TiSCl [Pmmn]
functional: r2SCAN+D4
chroma C*: 10
lightness L*: 50
redness a*: -7
yellowness b*: -7
least plasma energy over polarisations: 0.20 eV
ratio of the second-greatest to the greatest of the three principal plasma energies: 0.36

Mg2CoZn3 [R-3m]
functional: r2SCAN meta-GGA
chroma C*: 4
lightness L*: 83.9
redness a*: 1
yellowness b*: 4
least plasma energy over polarisations: 3.26 eV
ratio of the second-greatest to the greatest of the three principal plasma energies: 0.77

Nb2Mn3Ir [P63/mmc]
functional: r2SCAN meta-GGA
chroma C*: 3
lightness L*: 81
redness a*: -1
yellowness b*: 3
least plasma energy over polarisations: 1.20 eV
ratio of the second-greatest to the greatest of the three principal plasma energies: 0.92

TiPtZn2 [Fm-3m]
functional: r2SCAN meta-GGA
chroma C*: 10
lightness L*: 76
redness a*: -2
yellowness b*: 9
least plasma energy over polarisations: 2.72 eV
ratio of the second-greatest to the greatest of the three principal plasma energies: 0.84

BiU2N2 [I4/mmm]
functional: r2SCAN meta-GGA
chroma C*: 4
lightness L*: 72.8
redness a*: -4
yellowness b*: 2
least plasma energy over polarisations: 1.19 eV
ratio of the second-greatest to the greatest of the three principal plasma energies: 0.99

V2AlB6 [P6/mmm]
functional: r2SCAN meta-GGA
chroma C*: 6
lightness L*: 80
redness a*: -5
yellowness b*: 3
least plasma energy over polarisations: 3.91 eV
share of sunlight that a flat surface absorbs: 41 %

TiCo3Ga2 [P-3m1]
functional: r2SCAN meta-GGA
chroma C*: 1
lightness L*: 75.5
redness a*: 0.00
yellowness b*: -1
least plasma energy over polarisations: 1.39 eV
ratio of the second-greatest to the greatest of the three principal plasma energies: 0.82

ScCoGe [Pnma]
functional: r2SCAN meta-GGA
chroma C*: 2
lightness L*: 74
redness a*: 1
yellowness b*: 2
least plasma energy over polarisations: 1.14 eV
ratio of the second-greatest to the greatest of the three principal plasma energies: 0.87

Mn3Pt [P63/mmc]
functional: r2SCAN meta-GGA
chroma C*: 1
lightness L*: 78
redness a*: 1
yellowness b*: -1
least plasma energy over polarisations: 2.95 eV
ratio of the second-greatest to the greatest of the three principal plasma energies: 0.73

hexagonal dicobalt germanide
functional: r2SCAN meta-GGA
chroma C*: 5
lightness L*: 76
redness a*: 2
yellowness b*: 5
least plasma energy over polarisations: 1.86 eV
ratio of the second-greatest to the greatest of the three principal plasma energies: 0.79

Nb2MnB2 [P4/mbm]
functional: r2SCAN meta-GGA
chroma C*: 2
lightness L*: 77
redness a*: 1
yellowness b*: 2
least plasma energy over polarisations: 2.64 eV
ratio of the second-greatest to the greatest of the three principal plasma energies: 0.98

β-Ti3Au [Pm-3n]
functional: r2SCAN meta-GGA
chroma C*: 12
lightness L*: 84
redness a*: 1
yellowness b*: 12
least plasma energy over polarisations: 2.51 eV
ratio of the second-greatest to the greatest of the three principal plasma energies: 1